DFT results

At the HSE06 level, Lu substituting for Ca in scheelite-type CaMoO4 (I41/a) (1 in 8) shows a net spin magnetic moment per cell of 1 Bohr magnetons.

According to PBEsol, La substituting for Y (next to 2 Ir and 4 Te) in Y4IrTe3 (Cmmm) (1 in 16) has a substitutional energy of -0.26 eV.